Calculated properties

HSE06 on r2SCAN geometries run on hexagonal CdSe (cadmium selenide) [P63mc], WZ, [2-1-10] tension, other σ_ij = 0 (remark: on a coarse k-mesh that may miss the band edges) finished: band gap (at r2SCAN's highest stress) = 1.30 eV